Calculated properties

aqueous reaction Si(CH3)3(OSi(CH3)3) + H2O → Si(OH)(CH3)3 + Si(OH)(CH3)3, 1 M undissociated species in pure water, implicit solvent only / LC-ωPBE-D3(BJ)/SMD//B3LYP-D4 (remark: checked against only a few measurements) / ΔG at 25 °C 9.1 kJ/mol
B- and P-doped silica glass with B:P:Si = 3:2:14 (simulated as Si28B6P4O75), reaction P-O + HF → P-F + H-O of one molecule with one P-O bond, single site picked for low TS energy, d(P–O) = 1.56 Å, attacked P coordination 4 O, leaving O coordination 1 P + 1 Si, ∠P–O–Si = 147° / r2SCAN on r2SCAN+rVV10 geometries (remark: barely checked against measurements; the glass is a bond-switching model; other bonds change too; probably about 0.2 eV too low, to judge by coupled cluster on molecules; the highest of 3 saddles; the H passes by way of another atom; a higher saddle may lie on the way) / relative TS energy ΔE_TS (w.r.t. the gas-phase reactant and guest-free glass) 0.49 eV / barrier to reaction from the molecule's energetically most favourable state beside the bond 0.76 eV
isolated neutral Na–Hg atom pair, lowest electronic state found, interaction energy divided by the bare nuclear Coulomb repulsion / scalar-relativistic r2SCAN (remark: not checked against measurements) / Coulomb screening function at an internuclear distance of 2 Å 0.000399 / Coulomb screening function at an internuclear distance of 2.2 Å 0.000204 / Coulomb screening function at an internuclear distance of 2.4 Å 9.04e-05 / Coulomb screening function at an internuclear distance of 2.6 Å 2.52e-05 / Coulomb screening function at an internuclear distance of 2.8 Å -1.06e-05 / Coulomb screening function at an internuclear distance of 3 Å -2.89e-05
Si(100)-(2×1) with every dimer capped by one OH and one H, the OH groups aligned on one side of the row, surface Si atom (bonded to H and 2 Si, and to C of the adsorbate; 1.4 Å below the adsorbate-free surface's top heavy atom) beside reacted CF3COOH (inserted into a surface Si-Si bond), coverage 0.85 × 10¹⁴ cm⁻² / HSE06 ΔSCF on r2SCAN+rVV10 geometries (remark: other products may be lower) / BE(Si 2p3/2) relative to E_vac of the surface prior to adsorption (single-line experimental calibration) 104.32 eV / Si 2p3/2 BE shift from the substrate signal 0.64 eV
amorphous Si3N4 with 4.3 NH2 and 4.3 NH per nm², reaction SiH2I2 → SiH2I* + I*, 1.16 nm² cell / r2SCAN+rVV10 (remark: this method missed its lab check on barriers; its edge-sharing tetrahedra may be unusually reactive; one patch of a glass that a learned potential made; the adsorbed molecule has a nearly broken bond; the slab has a lower form) / barrier height measured from the adsorbed state 0.92 eV
freestanding (100)-oriented monoclinic HfO2 (P21/c) thin film with a thickness of 6 cation layers, each surface carrying 2 added H2O per 27 Å² / PBEsol on r2SCAN+rVV10 geometries (remark: not checked against measurements; sensitive to the arrangement of H) / magnitude of the vacuum-level step across the film 0.00 eV
P21/c HfO2 co-doped with 3.12% La and 3.12% Gd on the cation sublattice, charge-compensated by vacancies on 1.56% of O sites, no applied stress, one SQS realization with cell contents Hf30LaGdO63 / r2SCAN+rVV10 / mass per unit volume 9.946 g/cc / effective polar optical phonon frequency 334 1/cm
zircon-type hafnium orthosilicate, vacant Hf site complexed with an interstitial H atom, lowest-energy structure taken separately for each charge / r²SCAN (remark: not checked against measurements) / lowest principal value of the defect elastic dipole, q = -3, Fermi energy at the valence-band maximum (expansion positive) 9.8 eV / intermediate principal value of the elastic dipole tensor (positive = expansive) for charge state -3, Fermi level at the VBM 11.7 eV / P_max(q = -3, E_F = E_VBM), largest eigenvalue of the elastic dipole tensor (positive = expansion) 20.8 eV